Simulation summary

According to r2SCAN meta-GGA, a neutral Ca vacancy (V_{Ca}) (next to 6 Sn) in CaGaSn in P63/mmc (36-atom cell) has an average nearest-neighbor outward relaxation at the defect site of -0.050 Å and a maximum atomic displacement in the host lattice of 0.075 Å.
At the r²SCAN+rVV10 level, 1T-CrTe2 (remark: doubtful: it includes the strain energy of another functional's geometry) shows a formation energy from the elements of -0.36 eV atom⁻¹.
At the HSE06 hybrid DFT level, the (11-20) surface of CuSnSb in P3m1 (4.0 Å film) shows a calculated electronic band gap of 0.00 eV.
According to r2SCAN meta-GGA, the (11-20) Hf2AsP surface in R3m (10.9 Å film) has a work function φ of 3.96 eV.
According to r²SCAN+D3(BJ), a 2D slab of InGa5Se5S in Cm (1 layer) has a cleaving energy of 0.27 J/m².
According to HSE06 hybrid DFT, Hf2ZrCo in Cmc21 has a density of electronic states g(E) within roughly 0.4 eV on either side of the Fermi level of 0.839 states/eV per atom and a ΔE_mix vs. Cmcm Zr3Co and Cmcm Hf3Co of -0.629 meV atom⁻¹.
At the r2SCAN meta-GGA level, a neutral Pd vacancy (V_{Pd}) (site 2 of 2) in Pt12Pd3Ga in P4/mmm (32-atom cell) shows a density of electronic states g(E) within roughly 0.4 eV on either side of the Fermi level of 1.157 states/eV per atom.
At the HSE06 hybrid DFT level, Bi substituting for Fe in LiLa2FeO6 in R-3 (1 in 4) (remark: not the ground state) shows a calculated max. energy gap near EF of 2.521 eV, a calculated HOMO-LUMO energy gap ΔEHL of 2.521 eV, a net spin magnetic moment per cell of 9 μB and a largest local magnetic moment (spin contribution) of 2.735 μB.
At the DFT (PBEsol) level, V substituting for Si in 3C-SiC in F-43m (1 in 27) shows a ΔE_sub of 2.42 eV.
At the DFT (PBEsol) level, Hg substituting for Zn (next to 1 Rh, 9 Ti and 4 Zn) in Ti3RhZn2 in P4mm (1 in 8) shows a ΔE_sub of 0.23 eV.
According to DFT (PBEsol), a Fe substitutional on Co (Fe_{Co}) in Co4Pt5Ni4 in P-1 (1 in 8) has an a of 3.659 Å, a cell parameter along the b axis of 6.895 Å, a lattice parameter c of 6.894 Å, an average nearest-neighbor distance at the 12-coordinate dopant site of 2.601 Å and a change in average atomic volume of 0.271 %.
At the r2SCAN meta-GGA level, the (100) BaTiPt surface in P4/nmm (11.3 Å film) shows a density of electronic states g(E) within roughly 0.2 eV on either side of the Fermi level of 1.412 states/eV per atom.